DFT results

Cu(110) (clean surface), reaction Ru(tmm)(CO)3 → Ru(CO)3* + tmm* (Ru(tmm)(CO)3 = tricarbonyl(trimethylenemethane)ruthenium) at a full inhibitor layer of (dimethylamino)trimethylsilane (bound by SiMe3(NMe2) → SiC5H14N* + ½ H2; 1.9 per nm²), less one molecule per cell,, in-plane cell area 1.08 nm², pressure of the gas 10 Pa / transition-state theory on rev-vdW-DF2//r2SCAN+rVV10 (remark: not checked against measurements; from a constrained structure, not a true saddle; the product can fall back, so it assumes a further step that takes 1 s; with estimated vibrations) / log10 of the net rate per site in s⁻¹ at 150 °C, for this reaction in the absence of competing ones 2.8 / log10 of the net rate per site in s⁻¹ at 250 °C, for this reaction in the absence of competing ones 2.6 / log10 of the net rate per site in s⁻¹ at 350 °C, for this reaction in the absence of competing ones 0.4